First-principles data

Formula  Space group  Theory  Result
RhPS  Pca21  DFT-r2SCAN  maximum Pockels coefficient r_max 0.82 pm/V; (n³r)_max 48.9 pm/V; maximum electro-optic figure of merit n³r/ε (ε along the field) 2.64 pm/V
CuScAs2O7  C2  DFT-r2SCAN  maximum Pockels coefficient r_max 11.8 pm/V; (n³r)_max 110 pm/V; maximum electro-optic figure of merit n³r/ε (ε along the field) 9.26 pm/V
CaO3Te  P21  DFT-r2SCAN  maximum Pockels coefficient r_max 2.55 pm/V; (n³r)_max 15.7 pm/V; maximum electro-optic figure of merit n³r/ε (ε along the field) 1.55 pm/V
SSe2  C2  r2SCAN and r2SCAN+rVV10  maximum Pockels coefficient r_max 14.4 pm/V; (n³r)_max 258 pm/V; maximum electro-optic figure of merit n³r/ε (ε along the field) 34.9 pm/V
Al4CdP4Se  R3m  DFT-r2SCAN  maximum Pockels coefficient r_max 1.44 pm/V; (n³r)_max 29.4 pm/V; maximum electro-optic figure of merit n³r/ε (ε along the field) 2.96 pm/V
Tl3VS4 (thallium vanadium sulfide)  I-43m  r2SCAN and r2SCAN+rVV10  maximum Pockels coefficient r_max 1.77 pm/V; (n³r)_max 36.0 pm/V; maximum electro-optic figure of merit n³r/ε (ε along the field) 1.86 pm/V; refraction index 2.729
Cu2MgSiSe3S  Cm  DFT-r2SCAN  maximum Pockels coefficient r_max 1.35 pm/V; (n³r)_max 25.0 pm/V; maximum electro-optic figure of merit n³r/ε (ε along the field) 2.75 pm/V
AlCuP2S6  R3  r2SCAN and r2SCAN+rVV10  maximum Pockels coefficient r_max 1.73 pm/V; (n³r)_max 15.2 pm/V; maximum electro-optic figure of merit n³r/ε (ε along the field) 3.07 pm/V
Cd4S3Se  R3m  r2SCAN and r2SCAN+rVV10  maximum Pockels coefficient r_max 3.90 pm/V; (n³r)_max 53.5 pm/V; maximum electro-optic figure of merit n³r/ε (ε along the field) 5.84 pm/V
AgCN  R3m  r2SCAN and r2SCAN+rVV10  maximum Pockels coefficient r_max 1.88 pm/V; (n³r)_max 12.2 pm/V; maximum electro-optic figure of merit n³r/ε (ε along the field) 1.79 pm/V
AlAsO4  I-4  DFT-r2SCAN  maximum Pockels coefficient r_max 1.60 pm/V; (n³r)_max 5.56 pm/V; maximum electro-optic figure of merit n³r/ε (ε along the field) 1.37 pm/V
Mg3In2Se6 (magnesium indium selenide)  R3  r2SCAN and r2SCAN+rVV10  maximum Pockels coefficient r_max 2.87 pm/V; (n³r)_max 35.0 pm/V; maximum electro-optic figure of merit n³r/ε (ε along the field) 3.94 pm/V
CFLaO3  P-62m  DFT-r2SCAN  maximum Pockels coefficient r_max 2.60 pm/V; (n³r)_max 13.3 pm/V; maximum electro-optic figure of merit n³r/ε (ε along the field) 1.05 pm/V
AlAsCaO  P63mc  DFT-r2SCAN  maximum Pockels coefficient r_max 1.49 pm/V; (n³r)_max 23.8 pm/V; maximum electro-optic figure of merit n³r/ε (ε along the field) 2.22 pm/V
CdZnSe2  I-42d  r2SCAN and r2SCAN+rVV10  maximum Pockels coefficient r_max 3.61 pm/V; (n³r)_max 59.7 pm/V; maximum electro-optic figure of merit n³r/ε (ε along the field) 6.14 pm/V
hexagonal GaO3Y  P63cm  DFT-r2SCAN  maximum Pockels coefficient r_max 0.61 pm/V; (n³r)_max 4.73 pm/V; maximum electro-optic figure of merit n³r/ε (ε along the field) 0.41 pm/V
Cd4Be3Si3O12Te  P-43n  DFT-r2SCAN  maximum Pockels coefficient r_max 2.04 pm/V; (n³r)_max 12.8 pm/V; maximum electro-optic figure of merit n³r/ε (ε along the field) 1.60 pm/V; refraction index 1.845
InGaTe3 (indium gallium telluride)  Cc  r2SCAN and r2SCAN+rVV10  maximum Pockels coefficient r_max 14.7 pm/V; (n³r)_max 477 pm/V; maximum electro-optic figure of merit n³r/ε (ε along the field) 31.1 pm/V
Zr3SiO8  I-42m  DFT-r2SCAN  maximum Pockels coefficient r_max 3.08 pm/V; (n³r)_max 30.2 pm/V; maximum electro-optic figure of merit n³r/ε (ε along the field) 1.41 pm/V
TiRhAs (titanium rhodium arsenide)  F-43m  DFT-r2SCAN  maximum Pockels coefficient r_max 0.62 pm/V; (n³r)_max 43.6 pm/V; maximum electro-optic figure of merit n³r/ε (ε along the field) 1.76 pm/V; refraction index 4.119
MgInAlSe4 (magnesium indium aluminum selenide)  I-4  r2SCAN and r2SCAN+rVV10  maximum Pockels coefficient r_max 3.69 pm/V; (n³r)_max 46.5 pm/V; maximum electro-optic figure of merit n³r/ε (ε along the field) 5.67 pm/V
Ba2SiSe5  Cm  r2SCAN and r2SCAN+rVV10  maximum Pockels coefficient r_max 10.1 pm/V; (n³r)_max 143 pm/V; maximum electro-optic figure of merit n³r/ε (ε along the field) 9.88 pm/V
Cu3NbSeTe3  R3m  r2SCAN and r2SCAN+rVV10  maximum Pockels coefficient r_max 1.66 pm/V; (n³r)_max 45.1 pm/V; maximum electro-optic figure of merit n³r/ε (ε along the field) 4.82 pm/V
AlF3  Pm-3m  DFT-r2SCAN  maximum Pockels coefficient r_max 0.00 pm/V; (n³r)_max 0.00 pm/V; maximum electro-optic figure of merit n³r/ε (ε along the field) 0.00 pm/V
aluminate sodalite Al6Ca4O12S  -  DFT-r2SCAN  maximum Pockels coefficient r_max 1.04 pm/V; (n³r)_max 4.54 pm/V; maximum electro-optic figure of merit n³r/ε (ε along the field) 0.64 pm/V; refraction index 1.636
Ba2O2SeTeZn2  P3m1  DFT-r2SCAN  maximum Pockels coefficient r_max 3.17 pm/V; (n³r)_max 29.2 pm/V; maximum electro-optic figure of merit n³r/ε (ε along the field) 3.41 pm/V
BaSrMgP2 (barium strontium magnesium phosphide)  Cmc21  r2SCAN and r2SCAN+rVV10  maximum Pockels coefficient r_max 2.82 pm/V; (n³r)_max 57.9 pm/V; maximum electro-optic figure of merit n³r/ε (ε along the field) 3.91 pm/V
Bi4V2O11 (bismuth vanadium oxide)  Cm  DFT-r2SCAN  maximum Pockels coefficient r_max 11.2 pm/V; (n³r)_max 143 pm/V; maximum electro-optic figure of merit n³r/ε (ε along the field) 4.52 pm/V
AlGaSeTe3Zn  P1  r2SCAN and r2SCAN+rVV10  maximum Pockels coefficient r_max 5.34 pm/V; (n³r)_max 118 pm/V; maximum electro-optic figure of merit n³r/ε (ε along the field) 11.3 pm/V
BaBe2Si2O7  Pmn21  DFT-r2SCAN  maximum Pockels coefficient r_max 0.87 pm/V; (n³r)_max 4.34 pm/V; maximum electro-optic figure of merit n³r/ε (ε along the field) 0.49 pm/V
SrNbAsO6  P312  DFT-r2SCAN  maximum Pockels coefficient r_max 5.01 pm/V; (n³r)_max 42.8 pm/V; maximum electro-optic figure of merit n³r/ε (ε along the field) 2.58 pm/V
MgZnCo4S8 (magnesium zinc cobalt sulfide)  F-43m  DFT-r2SCAN  maximum Pockels coefficient r_max 0.79 pm/V; (n³r)_max 30.1 pm/V; maximum electro-optic figure of merit n³r/ε (ε along the field) 2.42 pm/V; refraction index 3.368